Simulation summary

We ran HSE06 on r²SCAN geometries on an O atom (bonded to 2 In and 1 Ga; 3.32 Å from the defect) at an O vacancy (charge 0; the missing O was bonded to 4 In; nearest metals In at 1.6 Å, In at 1.9 Å, In at 2.0 Å, In at 2.7 Å and In at 3.6 Å) in amorphous In-Ga-Zn oxide (In:Ga:Zn = 4:1:1) (remark: such values missed their lab check; a learned potential made the glass) and found that its quadrupole coupling C_Q of ¹⁷O is 5.52 MHz.
We ran HSE06 on r²SCAN geometries on titanium-doped R3m InGaZnO4 with a dopant concentration of 3.1×10²¹ cm⁻³ (25% of the zinc sites) (Ga/Zn layer-ordered crystal, periodic neutral dopants on C_s sites, pristine r2SCAN cell, no SOC) (remark: not checked against measurements; another form is close in energy, and other methods may prefer it; the valence band edge is ill-defined) and found that its shift on doping of the lowest level into which the valence band edge splits (majority spin) is -2.032 eV, its spectral weight of the lowest level into which the valence band edge splits (majority spin) is 9 %, its shift on doping of the second-lowest level into which the valence band edge splits (majority spin) is -0.935 eV, its spectral weight of the second-lowest level into which the valence band edge splits (majority spin) is 24 %, its shift on doping of the third-lowest level into which the valence band edge splits (majority spin) is -0.704 eV and its spectral weight of the third-lowest level into which the valence band edge splits (majority spin) is 9 %.
When an O atom (neighbours Ga at 1.89 Å (which has 4 O), Ga at 1.92 Å (4 O), Zn at 2.07 Å (4 O), Zn at 2.25 Å (4 O)) in amorphous Ga-Zn-O with Ga:Zn = 1:2 (defect-free quenched configuration #2, spectral broadening 1 eV, measured ZnO peak used as the energy calibration standard) is calculated with r²SCAN with a full core hole (remark: such values missed their lab check; a learned potential made the glass), the onset of the O K-edge absorption (where the cross-section reaches 0.25 Mb) is 532.83 eV, the centroid of the O K-edge absorption (over 528 to 548 eV) is 538.58 eV, the peak energy of the O K-edge absorption (1st of 2 peaks) is 534.7 eV and the peak energy of the O K-edge absorption (2nd of 2 peaks) is 545.7 eV.
When a pair made of substitutional titanium on the hafnium site and substitutional scandium on the hafnium site in HfZrO4 in Pc (polar orthorhombic polymorph, (001) planes occupied alternately by hafnium and zirconium, defect with net charge 0, electron spin 1/2 and symmetry close to C1) is calculated with r²SCAN on HSE06 geometries (remark: a lower, rearranged state exists), the net spin on all the Hf atoms is 0.00 electrons, the net spin on all the O atoms is 1.06 electrons, the net spin on all the Sc atoms is -0.01 electrons, the net spin on all the Ti atoms is -0.03 electrons and the net spin on all the Zr atoms is -0.01 electrons.
We ran LAK on r²SCAN geometries on an In atom (bonded to 6 O; 3.22 Å from the defect) at an O vacancy (charge +2; the missing O was bonded to 2 In and 1 Ga; nearest metals Ga at 2.0 Å, In at 2.5 Å, In at 3.0 Å, In at 3.2 Å and Ga at 3.4 Å) in amorphous In-Ga-O with In:Ga = 3:1 (remark: such values missed their lab check, which had only other elements; a learned potential made the glass; includes a lasting rearrangement of the glass) and found that its quadrupole coupling C_Q of ¹¹⁵In is -168 MHz.
When Ca at the Σ5 (210)[001] symmetric tilt grain boundary in bcc Mo (most stable site, one solute atom per 0.89 nm²) is calculated with r2SCAN, the shortest Ca-Mo distance from the solute is 2.90 Å, the Bader charge of the Ca solute is 1.19 e and the Voronoi volume of the Ca solute is 20.0 Å³.
We ran HSE06 ΔSCF on r²SCAN+rVV10 geometries on a C atom (in CF; bonded to F, and to O and Al of the surface) of reacted CF2 (split into CF (on Al and O) and F (on Al)) on bare a-Al2O3 surface (adsorbate coverage of 0.90 per nm²) (remark: its lab check passed, but had no case like this; one small patch, and a learned potential made the glass; other products may be lower; less sure, as electrons probably drifted into a level that the hole pulls down) and found that its core-level C 1s binding energy (from the vacuum level of the adsorbate-free surface, calibrated to one measured line) is 295.54 eV.
We ran rev-vdW-DF2 on the reaction Rh(Me-amd)(CO)2* → Rh(CO)2* + Me-amd* on Rh(111) precovered with 5.7 NH per nm² (1.57 nm² cell, Me-amd: N,N'-dimethylacetamidinate) (remark: this method missed its lab check on clean surfaces' barriers; the barrier may be too high, as the path starts above the reactants' lowest state; it binds differently on the clean surface) and found that its energy of the transition state less that on the clean surface, both relative to the gas is 1.42 eV.
We ran PBEsol on the band of the bend of OH bonded to Si (mixed with the Si-O stretch of OH bonded to Si; motion of the slab's own bonds; the 2nd highest in wavenumber of 3 such; one mode per cell) at the reacting site before the step O-H* + O-Si(nPr)Cl2* → (O)2Si(nPr)Cl* + HCl (earlier: Si(nPr)Cl3 binds at O-H and loses Cl as HCl) on a-SiO2 (4.1 OH/nm²) (in-plane cell area of 1.5 nm²) (remark: such values missed their lab check in r2SCAN+rVV10; one small patch, and a learned potential made the glass) and found that its harmonic wavenumber is 979 cm-1.
We ran r2SCAN on interstitial W in amorphous HfO2 (q = +3, E_F = E_g/2 above the VBM, average of the lowest-energy sites of all cells) (remark: not checked against measurements; a learned potential made the glass) and found that its solution energy (against bulk W) is 2.03 eV and its solution energy (against a free W atom) is -5.90 eV.
When the gas-phase protolysis Ta(CH3)3Cl2 + HCOOH → Ta(HCOO)(CH3)2Cl2 + CH4 is calculated with ωB97M-V//ωB97X-D3(BJ) (remark: this method missed its lab check on transition metals' reaction enthalpies), the reaction enthalpy at 298 K is -147.0 kJ/mol, the Gibbs energy of reaction at 100 °C and 1 bar is -137.5 kJ/mol, the Gibbs energy of reaction at 200 °C and 1 bar is -135.1 kJ/mol, the Gibbs energy of reaction at 300 °C and 1 bar is -132.6 kJ/mol and the Gibbs energy of reaction at 400 °C and 1 bar is -130.1 kJ/mol.
When molybdenum in an interstitial position in rhombohedral BaTiO3 is calculated with DD-RSH-CAM (remark: a lower state may be missing; less sure for a partly filled d or f shell; a charge may not be stable; this method missed its lab check), the transition level above valence band (+2/+1) is 3.64 eV, the transition level below conduction band (+2/+1) is 1.55 eV, the transition level above valence band (+1/0) is 3.98 eV, the transition level below conduction band (+1/0) is 1.21 eV, the transition level above valence band (0/-1) is 4.06 eV and the transition level below conduction band (0/-1) is 1.14 eV.
We ran optB88-vdW on rev-vdW-DF2 geometries on an ordered monolayer of the thiol C6HF5S (R-SH → RS* + ½ H2, R = pentafluorophenyl) on pristine (110) face of RuAl (packing density 2.66 molecules/nm², 1 per supercell) (remark: not checked against measurements; r2SCAN+rVV10's magnetism here may be an artefact; a packing with broken molecules is lower, so the layer may not last) and found that its reaction energy per molecule (from the uncoated surface and the gas, negative if favourable) is -2.38 eV.
We ran r²SCAN on HSE06 geometries on substitutional tungsten on the gallium site in ZB GaAs (charge +1, spin 1, about Td symmetry, nucleus: Ga with 4 As at 2.45 to 2.49 Å, 4.04 Å from the atom with the most spin, mean of 12 alike) and found that its net spin on the atom (in its Voronoi cell) is 0.024 electrons.
We ran ωB97M-V/C-PCM//B3LYP-D4 on the aqueous Sc(OH)F(H2O)-OSc(OH)2(H2O) + F⁻ reaction (Sc–O cleavage, Sc2O3 cluster model) (extra explicit waters: 3, etchant: 1 M, path: new group binds to the metal first) (remark: this method missed its lab check; the change with temperature is unreliable; the metal has fewer neighbors than in many solids, so may react far more easily than its film; the metal may hold too few waters; ωB97M-V's barriers on metals are below measured ones; forms with a further bridge, which can be much lower, were left out) and found that its log10 of the Eyring rate per bond in s⁻¹ (80 °C, 1 mol/L of etchant) is 6.3.
We ran r2SCAN on Au migration by the interstitial mechanism in hexagonal La2O3 in P-3m1 (path: the lowest for long-range travel within one plane, charge +1) (remark: a rival form or path lies close; not checked against measurements) and found that its migration barrier at a hydrostatic volume change of -1.5% is 0.361 eV, its migration barrier at a hydrostatic volume change of +1.5% is 0.486 eV, its migration barrier at -2% biaxial strain in the (001) plane is 0.394 eV, its migration barrier at +2% biaxial strain in the (001) plane is 0.466 eV, its migration barrier at -1% strain under uniaxial stress along [100] in the most favourable orientation is 0.510 eV and its migration barrier at +1% strain under uniaxial stress along [100] in the most favourable orientation is 0.473 eV.
When the Mo/o-HfO2/Mo stack in short circuit ((001)-oriented Pca2_1 film, (110)-oriented metal) (8 cation planes thick, bcc Mo strained to fit the film, abrupt single-domain model, polarization counted from cubic fluorite, with 1 O removed for each outermost cation at its top interface, polarized away from the top interface, planes counted from the interface that the polarization points away from) is calculated with r²SCAN+rVV10 (remark: not checked against measurements), the mean cation Bader charge in cation plane 7 is 2.65 e and the mean cation Bader charge in cation plane 8 is 2.28 e.
We ran optB88-vdW//rev-vdW-DF2 on the reaction Ni(PF3)* → Ni* + PF3* on Ni/Si-terminated NiSi(010) (axes b < a < c) (remark: the same calculation in rev-vdW-DF2 missed its lab check; the surface itself rearranges; no saddle, as the path falls straight to the products) and found that its energy of the proposed path's top above the adsorbed reactant is 0.47 eV.
We ran HSE06 on a pair made of substitutional silicon on the hafnium site and substitutional scandium on the hafnium site in monoclinic HfO2 (charge 0, spin 1/2, about C1 symmetry, nucleus: Hf with 7 O at 2.02 to 2.33 Å, 3.54 Å from the atom with the most spin) (remark: a lower, rearranged state exists) and found that its net spin on the atom (in its Voronoi cell) is -0.001 electrons and its net d spin on the atom (in its PAW sphere) is -0.001 electrons.
We ran r2SCAN on a Zn atom (bonded to 4 O; 3.88 Å from the defect) at an O vacancy (charge +2; the missing O was bonded to 4 Zn; nearest metals Zn at 2.3 Å, Zn at 2.4 Å, Zn at 2.6 Å, Zn at 3.3 Å and Zn at 3.4 Å) in amorphous Ga-Zn oxide (Ga:Zn = 1:5) (remark: such values missed their lab check; a learned potential made the glass) and found that its quadrupole coupling C_Q of ⁶⁷Zn is -22.9 MHz and its field-gradient asymmetry η is 0.82.
When the aqueous conversion of [Fe(C2H4NO2)2(H2O)2] (octahedral, quintet, ligand bound by 2 amine N and 2 carboxyl O) to [Fe(C2H4NO2)2(H2O)] (trigonal bipyramidal, quintet, ligand bound by 2 amine N and 2 carboxyl O) (balanced by liquid water; ligand, in any protonation state: glycinate) is calculated with LC-ωPBE-D3(BJ)/SMD//B3LYP-D4 with no outer waters (remark: not checked against measurements), the standard Gibbs energy change at 25 °C is -2.5 kJ/mol.
When the protonolysis reaction VOCl3(g) + H2O2(g) → VO(OOH)Cl2(g) + HCl(g) is calculated with ωB97M-V//ωB97X-D3(BJ) (remark: this method missed its lab check on transition metals' reaction enthalpies), the reaction enthalpy at 298 K is -9.2 kJ/mol, the Gibbs energy of reaction at 100 °C and 1 bar is -5.3 kJ/mol, the Gibbs energy of reaction at 200 °C and 1 bar is -4.4 kJ/mol, the Gibbs energy of reaction at 300 °C and 1 bar is -3.6 kJ/mol and the Gibbs energy of reaction at 400 °C and 1 bar is -3.0 kJ/mol.
When an O atom (bonded to 3 In; to 4 In without the defect; 2.38 Å from the defect) at an O vacancy holding one H (charge -1; as H on metal; the missing O was bonded to 4 In; nearest metals In at 1.5 Å, In at 2.1 Å, In at 2.2 Å, In at 2.5 Å and Zn at 3.7 Å) in amorphous 5:1:6 indium-gallium-zinc oxide is calculated with LAK on r²SCAN geometries (remark: such values missed their lab check; a learned potential made the glass; it may ionize in a larger cell; metals trap two of the electrons, and in HSE06 such forms are almost never as stable as charge +1), the quadrupole coupling C_Q of ¹⁷O is 4.58 MHz.
We ran LAK on r²SCAN geometries on an O atom (bonded to 2 In and 2 Ga; to 1 In and 2 Ga without the defect; 2.71 Å from the defect) at interstitial H (charge -1; as H on metal; nearest metals In at 1.8 Å, In at 1.8 Å, Ga at 3.0 Å, Ga at 3.1 Å and In at 3.3 Å) in amorphous In-Ga-O with In:Ga = 2:1 (remark: such values missed their lab check; a learned potential made the glass; usually not the lowest form at this charge) and found that its quadrupole coupling C_Q of ¹⁷O is -4.56 MHz.
We ran r2SCAN on substitutional boron on the magnesium site in rock-salt MgO (M_tot = 0 μ_B at q = +1, M_tot = 1 μ_B at q = 0) (remark: such barriers missed their lab check, and real ones can be far lower) and found that its classical capture barrier from the configuration-coordinate curves (hole capture at charge 0) is 1.40 eV.
When C on Ga's site with added H near the interface of Al2O3 on GaN(0001) (3.3 Å into the GaN from interface 1, the Ga face, (0001), of GaN against Al2O3) is calculated with r2SCAN (remark: one site in one model; not checked against measurements), the binding energy (positive if bound) relative to a free H atom (charge 0 before and after) is 3.52 eV and the binding energy (positive if bound) relative to a free H atom (Fermi level at the CBM of GaN) is 3.41 eV.
We ran r²SCAN with a full core hole on an O atom (neighbours Ga at 1.84 Å (which has 4 O), In at 2.02 Å (4 O), In at 2.32 Å (6 O)) in amorphous 1:2:1 indium-gallium-zinc oxide (defect-free quenched configuration #6, spectral broadening 1 eV, measured ZnO peak used as the energy calibration standard) (remark: such values missed their lab check; a learned potential made the glass) and found that its onset of the O K-edge absorption (where the cross-section reaches 0.25 Mb) is 531.56 eV, its centroid of the O K-edge absorption (over 528 to 548 eV) is 538.52 eV, its peak energy of the O K-edge absorption (1st of 5 peaks) is 533.0 eV, its peak energy of the O K-edge absorption (2nd of 5 peaks) is 535.7 eV, its peak energy of the O K-edge absorption (3rd of 5 peaks) is 537.5 eV and its peak energy of the O K-edge absorption (4th of 5 peaks) is 541.0 eV.
We ran RPBE on Sn/Ir(100), single adatom at a close-packed step and found that its energy at the step's foot relative to the terrace is -0.080 eV.
When a Zn atom (with a share of the trapped electrons; neighbours O at 1.92, 1.98 and 2.10 Å; nearest metal Zn at 2.39 Å; 1.83 Å from the defect) at an O vacancy (charge 0; the missing O was bonded to 1 In and 3 Zn; nearest metals Zn at 1.7 Å, Zn at 1.8 Å, In at 2.2 Å, Zn at 2.7 Å and In at 3.0 Å) in amorphous In-Zn-O with In:Zn = 1:2 is calculated with HSE06 ΔSCF on r²SCAN geometries (remark: not checked against measurements; a learned potential made the glass; it may ionize in a larger cell; includes a lasting rearrangement of the glass), the core-level Zn 2p binding-energy shift (relative to its element's mean in the defect-free film) is -0.27 eV.
We ran r²SCAN + a Boltzmann size-effect model on Ca2Pt2Cd in Immm (single-crystalline, (011) top surface, I ∥ [100], specularity parameter p = 0 at all surfaces) (remark: not checked against measurements; its bulk resistivity comes from a calculation that missed its lab check) and found that its square-wire resistivity at 295 K (5 nm wide) is 26.6 μΩ cm, its square-wire resistivity at 295 K (10 nm wide) is 17.6 μΩ cm and its square-wire resistivity at 295 K (20 nm wide) is 13.0 μΩ cm.
When the cleavage of the Ti–O bond by aqueous OH⁻ in the Ti(OH)3-OTi(OH)3 cluster model of TiO2 (reactants plus 4 explicit H2O, etchant conc. 1 M, hydrolysis route) is calculated with r²SCAN-D4/SMD//B3LYP-D4 (remark: this method missed its lab check; the metal has fewer neighbors than in many solids, so may react far more easily than its film; the metal may hold too few waters; ωB97M-V's barriers on metals are below measured ones; forms with a further bridge, which can be much lower, were left out), the Gibbs energy barrier at 25 °C (largest rise from the reactants or any minimum reached first) is 41.7 kJ/mol and the log10 of the Eyring rate per bond in s⁻¹ (25 °C, 1 mol/L of etchant) is 5.5.
When the gas-phase ligand exchange Ni(tmeda)Cl2 + Al(C2H5)3 → Ni(tmeda)(C2H5)Cl + Al(C2H5)2Cl (tmeda: tetramethylethylenediamine) is calculated with ωB97X-D3(BJ), the Ni-Cl distance (reacting bond in the first reactant) is 2.21 Å, the Ni-Cl Mayer bond order (reacting bond in the first reactant) is 0.83, the Hirshfeld charge on the Ni in the first reactant is 0.28 e, the Al-C distance (reacting bond in the second reactant) is 1.96 Å, the Al-C Mayer bond order (reacting bond in the second reactant) is 1.03 and the Hirshfeld charge on the Al in the second reactant is 0.57 e.